Computed values

cubic aluminum nitride(110) surface in F-43m, 9.3 Å film | DFT-PBE | E_surf 2.22 J m-2
Ga3Al2P5 in R3m, (11-20) surface, 5.8 Å film | DFT-PBE | E_surf 0.86 J m-2
C3HfNbTa(010) surface in Imm2, 9.0 Å film | DFT-PBEsol | E_surf 1.75 J m-2
ordered Hf0.5Zr0.5N(11-20) surface in P-6m2, 9.4 Å film | DFT (LDA) | work function φ 4.04 eV
molybdomenite (lead selenite), (001) facet, 19.2 Å film | PET-OMat-S (machine-learned potential) (remark: doubtful: the cells may differ in a second way, such as a distortion that only some of them made, so their differences needn't come from the stated change) | E_surf 0.09 J m-2
AgAl3Cu2(100) surface in C2, 9.1 Å film | DFT-r2SCAN (remark: doubtful) | density of states within about 0.2 eV of the Fermi energy 0.333 states/eV per atom
Mo5Ta(010) surface in Cmmm, 6.7 Å film | DFT-PBE | E_surf 2.92 J m-2
3R-zinc indium sulfide, 2D sheet, 2 layers | PBE+D3(BJ) (remark: doubtful) | work function φ 6.86 eV